Calculated properties

Calculations on substitutional Ta at the Ir site of the Σ5 (310)[001] symmetric tilt grain boundary in CsCl-type IrAl (substitutional at the most compressed Ir site, one solute per 0.85 nm²) with r2SCAN (remark: not checked against measurements) yield a solute segregation energy, referenced to a substitutional site in bulk IrAl (negative values favour segregation) of -0.08 eV.
With PBEsol, we obtain for W_Ir at the IrAl(110)/α-quartz SiO2(0001) coincidence interface with O-terminated SiO2 (1.27 nm² of interface per solute atom, surface cell ratio 10:6, relative rotation 0°, residual SiO2 strain 1.4% / -0.6%) (remark: not checked against measurements; an idealized interface, with no sites tried inside the SiO2; the partner has distorted) an E_seg at the most stable segregation site, relative to a substitutional site in bulk IrAl (negative if bound) of -2.79 eV.